DFT results

According to r²SCAN, monoclinic CsAgFeF6 (space group C2/c, #15) has a maximum altermagnetic spin splitting of 0.20 eV, a mean altermagnetic band splitting of 0.040 eV and an altermagnetic (AM) stabilisation energy ΔE = min(E_non-AM) − min(EAM) of 45.8 meV per magnetic atom.
According to r2SCAN+U, double perovskite Gd2NiRuO6 has a maximum altermagnetic spin splitting of 0.16 eV, a mean altermagnetic band splitting of 0.041 eV and an altermagnetic (AM) stabilisation energy ΔE = min(E_non-AM) − min(EAM) of 1.1 meV per magnetic atom.
At the r2SCAN+U level, tetragonal LiMnO2 (space group I41/a, #88) shows a maximum altermagnetic spin splitting of 0.47 eV, a mean altermagnetic band splitting of 0.156 eV and an altermagnetic (AM) stabilisation energy ΔE = min(E_non-AM) − min(EAM) of 4.6 meV per magnetic atom.
According to r2SCAN+U+rVV10, orthorhombic Co2FeCl6 (space group Pnnm, #58) has a maximum altermagnetic spin splitting of 0.30 eV, a mean altermagnetic band splitting of 0.059 eV and an altermagnetic (AM) stabilisation energy ΔE = min(E_non-AM) − min(EAM) of 8.5 meV per magnetic atom.
According to r2SCAN+U+rVV10, rhombohedral NaMnBr3 (space group R3c, #161) has a maximum altermagnetic spin splitting of 0.15 eV and an altermagnetic (AM) stabilisation energy ΔE = min(E_non-AM) − min(EAM) of 6.4 meV per magnetic atom.
According to r2SCAN+U+rVV10, orthorhombic MnBrCl (space group Pmn21, #31) has a maximum altermagnetic spin splitting of 0.27 eV, a mean altermagnetic band splitting of 0.062 eV and an altermagnetic (AM) stabilisation energy ΔE = min(E_non-AM) − min(EAM) of 12.2 meV per magnetic atom.
At the r2SCAN+U level, orthorhombic NiRuO2(OH)2 (space group Fdd2, #43) shows a maximum altermagnetic spin splitting of 0.27 eV, a mean altermagnetic band splitting of 0.045 eV and an altermagnetic (AM) stabilisation energy ΔE = min(E_non-AM) − min(EAM) of 0.0 meV per magnetic atom.
According to r²SCAN, orthorhombic Ca2CoFeO5 (space group Pmc21, #26) has a maximum altermagnetic spin splitting of 0.17 eV, a mean altermagnetic band splitting of 0.025 eV and an altermagnetic (AM) stabilisation energy ΔE = min(E_non-AM) − min(EAM) of 24.2 meV per magnetic atom.
According to r2SCAN+U, orthorhombic LiMn2ScO4 (space group Cmmm, #65) has a maximum altermagnetic spin splitting of 0.23 eV, a mean altermagnetic band splitting of 0.053 eV and an altermagnetic (AM) stabilisation energy ΔE = min(E_non-AM) − min(EAM) of 3.3 meV per magnetic atom.
According to r2SCAN+U+rVV10, orthorhombic MnInBr3 (space group Pnma, #62) has a maximum altermagnetic spin splitting of 0.09 eV, a mean altermagnetic band splitting of 0.008 eV and an altermagnetic (AM) stabilisation energy ΔE = min(E_non-AM) − min(EAM) of 0.1 meV per magnetic atom.
According to r2SCAN+U, hexagonal CoO (space group P63/mmc, #194) has a maximum altermagnetic spin splitting of 0.86 eV, a mean altermagnetic band splitting of 0.080 eV and an altermagnetic (AM) stabilisation energy ΔE = min(E_non-AM) − min(EAM) of 25.4 meV per magnetic atom.
According to r2SCAN+U, tetragonal KCoO2 (space group I-42d, #122) has a maximum altermagnetic spin splitting of 0.14 eV and an altermagnetic (AM) stabilisation energy ΔE = min(E_non-AM) − min(EAM) of 62.0 meV per magnetic atom.
At the r2SCAN+rVV10 level, Cs2ZnMn2Se4 (space group P42/nnm) shows a maximum altermagnetic spin splitting of 0.45 eV, a mean altermagnetic band splitting of 0.064 eV and an altermagnetic (AM) stabilisation energy ΔE = min(E_non-AM) − min(EAM) of 0.2 meV per magnetic atom.
At the r2SCAN+rVV10 level, CsCrBr2Cl (space group C2221) shows a maximum altermagnetic spin splitting of 0.03 eV, a mean altermagnetic band splitting of 0.005 eV and an altermagnetic (AM) stabilisation energy ΔE = min(E_non-AM) − min(EAM) of 2.7 meV per magnetic atom.
According to r2SCAN+U, orthorhombic CsNiMnF6 (space group Imma, #74) has a maximum altermagnetic spin splitting of 0.05 eV, a mean altermagnetic band splitting of 0.008 eV and an altermagnetic (AM) stabilisation energy ΔE = min(E_non-AM) − min(EAM) of 0.0 meV per magnetic atom.
According to r2SCAN+U, orthorhombic FeSeO4 (space group Cmcm, #63) has a maximum altermagnetic spin splitting of 0.03 eV, a mean altermagnetic band splitting of 0.008 eV and an altermagnetic (AM) stabilisation energy ΔE = min(E_non-AM) − min(EAM) of 3.1 meV per magnetic atom.